Computed values

compound & symmetry & system & functional & remark & hole mass (harmonic mean over directions) [m_e] \\
\hline
C$_{5}$H$_{7}$N$_{11}$O$_{6}$ & #2 & under 2 GPa & r2SCAN+D3(BJ) & doubtful & 9.009 \\